Compound & Space group & System & Theory & Remark & Result \\
\hline
PdMn7 & #225 & - & GGA-PBEsol & - & near-Fermi-level density of states (DOS, window half-width ≈ 0.2 eV) 1.443 states/eV per atom; spin polarization near the Fermi level 18.03 %; largest local magnetic moment (spin contribution) 1.635 μB \\
Sc3Rh2Ag & #123 & - & GGA-PBEsol & doubtful & near-Fermi-level density of states (DOS, window half-width ≈ 0.2 eV) 0.528 states/eV per atom \\
SrZn2GaGe & I4mm & - & MS-PBEl & - & near-Fermi-level density of states (DOS, window half-width ≈ 0.2 eV) 0.252 states/eV per atom \\
CoPdNi2 & #160 & under biaxial strain of +2.4% in the (0001) plane, other dimensions fixed & GGA-PBEsol & - & near-Fermi-level density of states (DOS, window half-width ≈ 0.2 eV) 1.305 states/eV per atom; average Fermi velocity 2.645 10⁵ m/s; spin polarization near the Fermi level -71.56 %; largest local magnetic moment (spin contribution) 1.876 μB; total energy per atom referenced to zero strain 20.26 meV atom⁻¹; mean in-plane stress (negative in compression) 10.77 GPa \\
In5PAsSb3 & #160 & - & vdW-DF-cx & - & near-Fermi-level density of states (DOS, window half-width ≈ 0.2 eV) 0.050 states/eV per atom \\
WTlOBr4 & #12 & - & v2-sregTM & - & near-Fermi-level density of states (DOS, window half-width ≈ 0.2 eV) 0.884 states/eV per atom \\
Ba2Ag3Ga & Pmm2 & - & r2SCAN+SOC & - & near-Fermi-level density of states (DOS, window half-width ≈ 0.2 eV) 0.613 states/eV per atom \\
NbHfTaC3 & Imm2 & on the lattice of VHfTaC3 & HSE & - & near-Fermi-level density of states (DOS, window half-width ≈ 0.2 eV) 0.226 states/eV per atom \\
Sc2RuCo & #123 & - & LDA (VWN) & - & near-Fermi-level density of states (DOS, window half-width ≈ 0.2 eV) 0.579 states/eV per atom; average Fermi velocity 4.456 10⁵ m/s \\
NiPtAl2 & #225 & - & GGA-PBEsol & - & near-Fermi-level density of states (DOS, window half-width ≈ 0.2 eV) 0.387 states/eV per atom; average Fermi velocity 7.971 10⁵ m/s; G_VRH 47.95 GPa; Young's modulus (Voigt–Reuss–Hill average) 132.6 GPa; elastic constant C11 206.2 GPa; elastic constant C12 178.1 GPa \\
TaZr2W3C3 & P3m1 & - & r²SCAN & - & near-Fermi-level density of states (DOS, window half-width ≈ 0.2 eV) 0.412 states/eV per atom \\
TaMo6 & #166 & (0001)-plane biaxial strain: +1% & r²SCAN & - & near-Fermi-level density of states (DOS, window half-width ≈ 0.2 eV) 0.486 states/eV per atom; total energy per atom referenced to zero strain 3.798 meV atom⁻¹; mean in-plane stress (negative in compression) 3.849 GPa \\
La2SrIn & #123 & - & HSE & doubtful & near-Fermi-level density of states (DOS, window half-width ≈ 0.2 eV) 1.241 states/eV per atom \\
IrPtGeSi & #26 & - & rMS-RPBEl & - & near-Fermi-level density of states (DOS, window half-width ≈ 0.2 eV) 0.142 states/eV per atom \\
Sn7C3 & #44 & - & DFT-LDA & - & near-Fermi-level density of states (DOS, window half-width ≈ 0.2 eV) 0.244 states/eV per atom \\
Al2B2N2SbAs & #8 & with the lattice vectors of Ga2B2N2SbAs & r²SCAN & - & near-Fermi-level density of states (DOS, window half-width ≈ 0.2 eV) 0.035 states/eV per atom \\
BaLaCa2Pt & #123 & with the lattice vectors of BaSrCa2Pt & HSE & - & near-Fermi-level density of states (DOS, window half-width ≈ 0.2 eV) 0.570 states/eV per atom \\
LaAu2ZnGe2 & #164 & - & HSE & - & near-Fermi-level density of states (DOS, window half-width ≈ 0.2 eV) 0.342 states/eV per atom \\
LaAuZn3 & I4mm & - & vdW-DF2 & - & near-Fermi-level density of states (DOS, window half-width ≈ 0.2 eV) 0.718 states/eV per atom \\
In4BAs4Sb & #160 & at 3 GPa & r2SCAN+SOC & doubtful & near-Fermi-level density of states (DOS, window half-width ≈ 0.2 eV) 0.076 states/eV per atom \\
GaB2NSb2 & #156 & - & HSE & - & near-Fermi-level density of states (DOS, window half-width ≈ 0.2 eV) 0.058 states/eV per atom \\
TaRuAl & #74 & - & rev-vdW-DF2 & - & near-Fermi-level density of states (DOS, window half-width ≈ 0.2 eV) 1.103 states/eV per atom \\
Cu3AsSe4 & I-42m & - & OFR2 & - & near-Fermi-level density of states (DOS, window half-width ≈ 0.2 eV) 0.327 states/eV per atom \\
ZrRhAuZn & #119 & - & WC & doubtful: the average over energy may be far from the value at the Fermi level itself, and can even change the other way & near-Fermi-level density of states (DOS, window half-width ≈ 0.2 eV) 0.631 states/eV per atom \\
Sb3Ga2N4As & #160 & - & PBEsol+D3(BJ) & - & near-Fermi-level density of states (DOS, window half-width ≈ 0.2 eV) 0.271 states/eV per atom \\
Cu3Au-type Ni3Sn & - & uniaxial strain ε = +1.6% along [001] & r²SCAN & - & near-Fermi-level density of states (DOS, window half-width ≈ 0.2 eV) 0.664 states/eV per atom; average Fermi velocity 1.511 10⁵ m/s; total energy per atom referenced to zero strain 1.683 meV atom⁻¹; uniaxial tensile stress (negative in compression) 2.798 GPa \\
HfSiCSn & #156 & with the lattice vectors of GeSiCSn & GGA-PBEsol & - & near-Fermi-level density of states (DOS, window half-width ≈ 0.2 eV) 0.173 states/eV per atom; average Fermi velocity 5.973 10⁵ m/s \\
LaRhAl4Si2 & #123 & with the lattice vectors of SrRhAl4Si2 & DFT-LDA & - & near-Fermi-level density of states (DOS, window half-width ≈ 0.2 eV) 0.311 states/eV per atom \\
In2GaNSb2 & #156 & (11-20)-plane biaxial strain: +1.5% & DFT-LDA & - & near-Fermi-level density of states (DOS, window half-width ≈ 0.2 eV) 0.229 states/eV per atom; total energy per atom referenced to zero strain 3.564 meV atom⁻¹; mean in-plane stress (negative in compression) 1.494 GPa \\
Ti5AgAl4 & #123 & - & r²SCAN & - & near-Fermi-level density of states (DOS, window half-width ≈ 0.2 eV) 0.813 states/eV per atom \\
YLaSi2 & #38 & - & TM & - & near-Fermi-level density of states (DOS, window half-width ≈ 0.2 eV) 0.720 states/eV per atom; average Fermi velocity 3.023 10⁵ m/s \\
Au3Al & #71 & - & HSE & - & near-Fermi-level density of states (DOS, window half-width ≈ 0.2 eV) 0.200 states/eV per atom; average Fermi velocity 11.03 10⁵ m/s \\